First-principles data

Nb4Ba5LiO15 [R-3m]; r2SCAN meta-GGA; variation of reflectance R with polarisation at 633 nm: 1 points; redness minus yellowness (a* − b*): 4.9
TbS2 [P4/nmm]; r2SCAN+rVV10; variation of reflectance R with polarisation at 633 nm: 52 points
Zr4TiN5 [R-3m]; r2SCAN meta-GGA; variation of reflectance R with polarisation at 633 nm: 1 points; avg. imaginary dielectric constant from band-to-band transitions (800–2500 nm): 10.4; average 700–1350 nm optical absorption per particle volume for a small spherical nanoparticle in water: 0.9 μm² per μm³; average 400–700 nm optical absorption per particle volume for a small spherical nanoparticle in water: 62.7 μm² per μm³
Bi12SbO20 [I23]; r2SCAN meta-GGA; variation of reflectance R with polarisation at 633 nm: 0 points; avg. imaginary dielectric constant from band-to-band transitions (800–2500 nm): 1.3; average 700–1350 nm optical absorption per particle volume for a small spherical nanoparticle in water: 3.72 μm² per μm³; average 400–700 nm optical absorption per particle volume for a small spherical nanoparticle in water: 0.9 μm² per μm³
Sc5GeTe5 [C2/m]; r2SCAN+rVV10; variation of reflectance R with polarisation at 633 nm: 4 points; avg. imaginary dielectric constant from band-to-band transitions (800–2500 nm): 5.1; average 700–1350 nm optical absorption per particle volume for a small spherical nanoparticle in water: 4.1 μm² per μm³; average 400–700 nm optical absorption per particle volume for a small spherical nanoparticle in water: 12.5 μm² per μm³
KBaCu2Te4 [I4mm], wavelength: 633, thickness: 10; DFT (PBEsol); variation of reflectance R with polarisation at 633 nm: 15 points; redness minus yellowness (a* − b*): 20.2
LaTh4N5 [I4/m]; r2SCAN meta-GGA; variation of reflectance R with polarisation at 633 nm: 1 points
InCa4O5 [I4/m]; r2SCAN+rVV10; variation of reflectance R with polarisation at 633 nm: 9 points